| Crystal | Symmetry | System | Functional | Remark | Formation energy E_f [eV] |
|---|---|---|---|---|---|
| intermetallic BaZnIn3 | I4mm | neutral B in an interstitial position (B_i), 25-atom simulation cell, with respect to the elemental phases | MS0 | doubtful: it includes the strain energy of another functional's geometry | 2.9 |
| intermetallic RuCuAl3 | I4mm | neutral Cu vacancy (V_Cu), 25-atom simulation cell, with respect to the elemental phases | PET-MAD-S 1.6 (machine-learned potential) | - | 0.7 |